{"compound": "PbSi4C5", "space_group": "Imm2", "method": "HSE06", "remark": "doubtful", "electron effective mass m* [m_e]": 0.29}